Calculated properties

Calculations on rhombohedral Ca3Nb4O12F2 [R-3m, No. 166] with G0W0@r2SCAN yield an electron energy at the onset of rapid impact ionization from G0W0 of 7.83 eV, a calculated G0W0 quasiparticle gap used in the ionisation rate calculation of 4.52 eV, a fast impact ionisation onset E_onset for holes (G₀W₀) of 16.5 eV and a G0W0 electron lifetime at 15 eV above the CBM of 1.21 fs. With G0W0@r2SCAN, we obtain for monoclinic Bi4MgO9 [P2/c, No. 13] an electron energy at the onset of rapid impact ionization from G0W0 of 6.01 eV, a calculated G0W0 quasiparticle gap used in the ionisation rate calculation of 2.58 eV, a fast impact ionisation onset E_onset for holes (G₀W₀) of 3.9 eV and a G0W0 electron lifetime at 15 eV above the CBM of 1.30 fs. Calculations on monoclinic Ba2TiOF6 [C2/m, No. 12] with G0W0@r2SCAN yield an electron energy at the onset of rapid impact ionization from G0W0 of 13.24 eV, a fast impact ionisation onset E_onset for holes (G₀W₀) of 15.6 eV, a G0W0 electron lifetime at 15 eV above the CBM of 4.20 fs and a calculated G0W0 quasiparticle gap used in the ionisation rate calculation of 7.75 eV. Calculations on MoTeSe [Cm] with G0W0@r2SCAN yield an electron energy at the onset of rapid impact ionization from G0W0 of 3.04 eV, a calculated G0W0 quasiparticle gap used in the ionisation rate calculation of 1.16 eV, a fast impact ionisation onset E_onset for holes (G₀W₀) of 3.3 eV and a G0W0 electron lifetime at 15 eV above the CBM of 0.50 fs. Calculations on HfGeO4 [I41/a] with G0W0@r2SCAN yield an electron energy at the onset of rapid impact ionization from G0W0 of 9.91 eV, a calculated G0W0 quasiparticle gap used in the ionisation rate calculation of 6.91 eV, a fast impact ionisation onset E_onset for holes (G₀W₀) of 17.5 eV and a G0W0 electron lifetime at 15 eV above the CBM of 1.81 fs. Calculations on Zn2TeSe [P-4m2] with G0W0@r2SCAN yield an electron energy at the onset of rapid impact ionization from G0W0 of 7.18 eV, a calculated G0W0 quasiparticle gap used in the ionisation rate calculation of 2.29 eV, a fast impact ionisation onset E_onset for holes (G₀W₀) of 11.0 eV and a G0W0 electron lifetime at 15 eV above the CBM of 0.63 fs. In experiments on ZnSe0.5Te0.5 (alloy, F-43m), the band gap is 2.3 eV. Calculations on trigonal Bi2Ge2S5 [P-3m1, No. 164] with G0W0@r2SCAN yield an electron energy at the onset of rapid impact ionization from G0W0 of 4.36 eV, a calculated G0W0 quasiparticle gap used in the ionisation rate calculation of 1.01 eV, a fast impact ionisation onset E_onset for holes (G₀W₀) of 3.9 eV and a G0W0 electron lifetime at 15 eV above the CBM of 0.46 fs.